First-principles data

[PBE] HZO (HfZrO₄) (space group P2₁/c): energy relative to the R3̄m phase = -34.46 meV per atom